First-principles data

Formula & Symmetry & System & Functional & Result & experimental value \\
\hline
YGe$_{2}$SbTe$_{5}$ & P3m1, #156 & P3m1 atomic arrangement with 40% mixed pairs & rVV10 & a 4.328 Å; unit-cell edge length c 17.80 Å; crystal density 5.718 g/cc; avg. NN distance r$_{NN}$ 2.990 Å & - \\
NaH$_{6}$TeO$_{6}$F & R3, #146 & uniaxial strain ∥ [0001]: -1.6% & PBE & a 6.162 Å; unit-cell edge length c 13.29 Å; crystal density 3.098 g/cc; avg. NN distance r$_{NN}$ 1.203 Å; minimum first-shell coordination distance d$_{min}$ of F 1.502 Å; distance from fluorine to the furthest atom in its first coordination sphere 1.502 Å & - \\
CdTi4P4S & I4/mmm & - & PBEsol & a 8.630 Å; unit-cell edge length c 4.959 Å; crystal density 4.136 g/cc; avg. NN distance r$_{NN}$ 2.404 Å; minimum first-shell coordination distance d$_{min}$ of S 2.479 Å; distance from sulfur to the furthest atom in its first coordination sphere 2.676 Å & - \\
NbMoSe$_{3}$Te & P3m1, #156 & - & r2SCAN+D3(BJ) & a 3.430 Å; unit-cell edge length c 13.22 Å; crystal density 6.821 g/cc; avg. NN distance r$_{NN}$ 2.596 Å; minimum first-shell coordination distance d$_{min}$ of Te 2.777 Å; distance from tellurium to the furthest atom in its first coordination sphere 2.777 Å & - \\
ordered Hf$_{0.4}$Zr$_{0.6}$O$_{2}$ & R-3m, #166 & pressurized to 2 GPa & PBEsol & a 3.561 Å; unit-cell edge length c 43.61 Å; crystal density 8.225 g/cc; avg. NN distance r$_{NN}$ 2.172 Å & - \\
MgCdZn$_{2}$O$_{4}$ & R3m, #160 & - & PBE & a 3.339 Å; unit-cell edge length c 33.31 Å; crystal density 5.133 g/cc; avg. NN distance r$_{NN}$ 2.014 Å; minimum first-shell coordination distance d$_{min}$ of Mg 1.966 Å; distance from magnesium to the furthest atom in its first coordination sphere 2.021 Å & - \\
Sc4In3YN8 & Pm & -0.8% biaxial strain in the (001) plane & r2SCAN & a 5.628 Å; lattice constant b 3.252 Å; unit-cell edge length c 10.81 Å; crystal density 6.177 g/cc; avg. NN distance r$_{NN}$ 2.271 Å; minimum first-shell coordination distance d$_{min}$ of In 2.271 Å & - \\
Ta$_{3}$Nb$_{4}$N$_{7}$ & I4/mmm, #139 & under biaxial strain of -3% in the (001) plane & PBE & a 3.016 Å; unit-cell edge length c 32.26 Å; crystal density 11.46 g/cc; avg. NN distance r$_{NN}$ 2.152 Å; minimum first-shell coordination distance d$_{min}$ of Nb 2.153 Å; distance from niobium to the furthest atom in its first coordination sphere 2.472 Å & - \\
Ti$_{7}$NbN$_{8}$ & C2/m, #12 & uniaxial strain ∥ [100]: -1% & PBEsol & a 19.44 Å; lattice constant b 2.993 Å; unit-cell edge length c 5.195 Å; crystal density 5.957 g/cc; avg. NN distance r$_{NN}$ 2.096 Å; minimum first-shell coordination distance d$_{min}$ of N 2.073 Å & - \\
ScGaO3 & C2/m & +2.4% biaxial strain in the (010) plane & PBE & a 13.29 Å; lattice constant b 3.157 Å; unit-cell edge length c 6.157 Å; crystal density 4.283 g/cc; avg. NN distance r$_{NN}$ 1.928 Å; minimum first-shell coordination distance d$_{min}$ of Ga 1.884 Å & - \\
Ba$_{2}$TiSnO$_{6}$ & P4/mmm, #123 & under biaxial strain of +1.5% in the (001) plane & PBE & a 5.890 Å; unit-cell edge length c 4.084 Å; crystal density 6.296 g/cc; avg. NN distance r$_{NN}$ 2.208 Å; minimum first-shell coordination distance d$_{min}$ of Sn 2.042 Å; distance from tin to the furthest atom in its first coordination sphere 2.140 Å & - \\
wurtzite zinc monosulfide & - & under biaxial strain of -3.6% in the (11-20) plane & PBE & a 3.776 Å; unit-cell edge length c 6.080 Å; crystal density 4.171 g/cc; avg. NN distance r$_{NN}$ 2.319 Å; minimum first-shell coordination distance d$_{min}$ of S 2.319 Å; distance from sulfur to the furthest atom in its first coordination sphere 2.342 Å & unstrained ZnS (wurtzite 2H, P63mc): density 4.09 g/cm³ (X-ray density); unstrained ZnS (wurtzite, P63mc): a = 3.82, c = 6.26 Å (300 K) \\
Pb$_{4}$C$_{3}$Ge & Amm2, #38 & uniaxial strain ∥ [001]: +1% & PBEsol & a 3.826 Å; lattice constant b 7.926 Å; unit-cell edge length c 11.41 Å; crystal density 8.997 g/cc; avg. NN distance r$_{NN}$ 2.356 Å; minimum first-shell coordination distance d$_{min}$ of Ge 2.600 Å & - \\
ordered PbS$_{0.5}$Te$_{0.5}$ & R-3m, #166 & - & PBEsol & a 4.362 Å; unit-cell edge length c 21.34 Å; crystal density 8.133 g/cc; avg. NN distance r$_{NN}$ 3.033 Å & - \\
K2SrNiN6O12 & Fm-3 & - & r2SCAN & a 10.43 Å; crystal density 2.932 g/cc; avg. NN distance r$_{NN}$ 1.520 Å; minimum first-shell coordination distance d$_{min}$ of K 3.027 Å; distance from potassium to the furthest atom in its first coordination sphere 3.027 Å & a = 10.49 Å \\
Pt$_{4}$Co$_{2}$Ge$_{3}$ & Amm2, #38 & under biaxial strain of +0.5% in the (001) plane & PBE & a 3.694 Å; lattice constant b 10.96 Å; unit-cell edge length c 6.506 Å; crystal density 14.06 g/cc; avg. NN distance r$_{NN}$ 2.442 Å; minimum first-shell coordination distance d$_{min}$ of Ge 2.381 Å & - \\